First-principles data

## CH<sub>3</sub>I adsorbed on the Al-terminated (110) surface of γ-TiAl
r²SCAN+rVV10//rev-vdW-DF2 results
remark: the same calculation in rev-vdW-DF2 missed its lab check; the slab's lower magnetic state isn't used
adsorption energy E<sub>ads</sub> (negative = bound): -0.44 eV
ΔE<sub>f</sub> (vs. CH<sub>4</sub>(g), HI(g), H<sub>2</sub>(g)): 0.29 eV

## PCl<sub>3</sub> adsorbed on the α-cristobalite SiO<sub>2</sub> (101) surface (4.9 single silanols nm⁻²), associative (non-dissociative) adsorption at 0.61 nm⁻²
ωB97M-V//r²SCAN+rVV10 results
remark: the same calculation in r2SCAN+rVV10 missed its lab check
adsorption energy (negative if bound): -0.48 eV

## NF<sub>3</sub> adsorbed on bare Ti-terminated TiN(111), associative (non-dissociative) adsorption at 1.08 nm⁻²
r²SCAN+rVV10 results
remark: this method missed its lab check; the slab's magnetism is unchecked; the slab's magnetism is probably much exaggerated; at best metastable, as a reacted form is lower in r2SCAN+rVV10
adsorption energy (negative if bound): -0.45 eV

## CO adspecies on the Si-terminated (011) surface of PtSi (cell axes b < a < c)
RPBE//rev-vdW-DF2 results
remark: the same calculation in rev-vdW-DF2 missed its lab check
adsorption energy E<sub>ads</sub> (negative = bound): -0.34 eV
ΔE<sub>f</sub> (vs. CH<sub>4</sub>(g), H<sub>2</sub>O(g), H<sub>2</sub>(g)): 2.38 eV

## adsorbed O<sub>3</sub> on clean CoSi<sub>2</sub>(111) with a Si–Co–Si triple layer as the outermost layer, associative (non-dissociative) adsorption at 0.91 nm⁻²
rev-vdW-DF2 results
remark: not checked against measurements; at best metastable, as a reacted form is lower in r2SCAN+rVV10
adsorption energy (negative if bound): -3.32 eV

## SiMe3(NHSiMe3) adsorbed on Si(100)-(2×1), with one OH and one H on each dimer, and every OH on the same side of the row, associative (non-dissociative) adsorption at 0.85 nm⁻²
r²SCAN+rVV10 results
remark: not checked against measurements
adsorption energy (negative if bound): -0.86 eV

## H2S adsorbed on β-Si3N4(0001) with 6.0 F and 6.0 NH per nm², coverage 0.67 per nm², intact
r²SCAN+rVV10 results
remark: not checked against measurements
adsorption energy (negative if bound): -0.30 eV

## AlCl3 adsorbate on a clean InP(110) substrate, molecular adsorption, coverage 0.68 nm⁻²
RPA+rSE@PBEsol//r²SCAN+rVV10 results
remark: not checked against measurements; counts from the monomer, though the vapour can be largely dimers
adsorption energy (negative if bound): -2.29 eV

## In(acac)3 adsorbed on bare bixbyite In2O3(111), coverage 0.56 per nm², intact
rev-vdW-DF2//r²SCAN+rVV10 results
remark: not checked against measurements; partly dissociated, with a bond stretched by over 18%
adsorption energy (negative if bound): -2.54 eV

## TiF4 adsorbed on Ru(0001), with a quarter layer of O in hcp hollows (2×2), coverage 0.99 per nm², intact
rev-vdW-DF2 results
remark: not checked against measurements; a bond of the surface opens
adsorption energy (negative if bound): -0.72 eV

## HCl/monolayer MoSe<sub>2</sub>, freestanding, associative (non-dissociative) adsorption at 0.66 nm⁻²
r²SCAN+rVV10 results
remark: not checked against measurements
adsorption energy (negative if bound): -0.17 eV

## HfCl4 adsorbed on bare hexagonal La2O3(0001), coverage 0.83 per nm², intact
HSE06-D3//r²SCAN+rVV10 results
remark: not checked against measurements
adsorption energy (negative if bound): -3.36 eV

## CH<sub>2</sub> adsorbed on the clean α-Al<sub>2</sub>O<sub>3</sub>(0001) surface, associative (non-dissociative) adsorption at 0.73 nm⁻²
r²SCAN+rVV10 results
remark: not checked against measurements
adsorption energy (negative if bound): -2.79 eV

## CF<sub>2</sub> on GaN(0001), top Ga atoms three-quarters NH<sub>2</sub>-terminated and one-quarter NH<sub>3</sub>-terminated, associative (non-dissociative) adsorption at 0.95 nm⁻²
RPBE-D3//r²SCAN+rVV10 results
remark: not checked against measurements; the slab has an unscreened polarization field; at best metastable, as a reacted form is lower in r2SCAN+rVV10
adsorption energy (negative if bound): -0.46 eV

## H<sub>2</sub> on Ni(111)
RPBE//rev-vdW-DF2 results
remark: the same calculation in rev-vdW-DF2 missed its lab check
adsorption energy E<sub>ads</sub> (negative = bound): 0.00 eV

## Ru(EtCp)2 adsorbed on hydroxylated monoclinic ZrO2(-111), with 4.5 bridging OH per nm², coverage 0.75 per nm², intact
ωB97M-V//r²SCAN+rVV10 results
remark: not checked against measurements
adsorption energy (negative if bound): -1.16 eV